DFT results

Ni$_{2}$PtCo$_{2}$, thin (10$\bar{1}$1)-oriented layer, about 9 Å thick (on the ordered crystal's own axes), with Fe for the outermost Co by HSE => density of states within about 0.2 eV of the Fermi level 0.317 states/eV per atom, spin polarisation near the Fermi level -17.21 %, largest spin moment on one atom 3.363 μB
SnPd$_{5}$ (Cmme), (110) face, 9.1 Å film by r²SCAN => density of states within about 0.2 eV of the Fermi level 0.705 states/eV per atom
AlNiCo$_{2}$ (I$\bar{4}$m2) by PBEsol+SOC => density of states within about 0.2 eV of the Fermi level 0.933 states/eV per atom, largest spin moment on one atom 1.368 μB, largest orbital moment on one atom, in size 0.069 μB
Zr6PdIn (I4/mmm), (100) surface, 11.0 Å film by r²SCAN => density of states within about 0.2 eV of the Fermi level 1.129 states/eV per atom
MgAg2Cu, (100) film, about 10 Å thick ({110} on the underlying tetragonal axes), with Pd for the outermost Ag by HSE12s+SOC (remark: doubtful) => density of states within about 0.2 eV of the Fermi level 0.226 states/eV per atom
SnTaSSe$_{3}$ (Pm), two-dimensional structure, 2 layers by r2SCAN+D3(BJ) => density of states within about 0.2 eV of the Fermi level 0.390 states/eV per atom
Au$_{2}$Ca$_{4}$Sr, thin (001)-oriented layer, about 8 Å thick (on the ordered crystal's own axes) by AM05 => density of states within about 0.2 eV of the Fermi level 0.562 states/eV per atom
AlPt$_{2}$Sc$_{3}$ (Immm), (100) face, 3.5 Å film by GGA-PBEsol => density of states within about 0.2 eV of the Fermi level 0.993 states/eV per atom
CaY3 (P-6m2), (11-20) surface, 7.2 Å film by GGA-PBEsol => density of states within about 0.2 eV of the Fermi level 1.958 states/eV per atom
InSnSb (P3m1), (11-20) surface, 8.6 Å film by HISS+SOC (remark: doubtful) => density of states within about 0.2 eV of the Fermi level 0.207 states/eV per atom
Mo$_{5}$Ti$_{2}$ (R$\bar{3}$m) by r²SCAN => density of states within about 0.2 eV of the Fermi level 0.763 states/eV per atom
Pd$_{3}$PtP (C2/m), (110) face, 10.6 Å film by GGA-PBEsol => density of states within about 0.2 eV of the Fermi level 0.546 states/eV per atom